Crystal	Case	Theory	Remark	Product N-Cl bond length (new bond) [Å]
(0001) surface of β-Si3N4 terminated by Cl (6.0 nm⁻²) and NH (6.0 nm⁻²)	etch step (*N)SiCl3 + Cl2(g) → *NCl + SiCl4(g) (Cl2 breaking the last Si-N back bond; once the site has reacted with 2 HCl), computational cell spanning 1.50 nm² in the surface plane	r²SCAN+rVV10	includes the strain of a crowded layer	1.74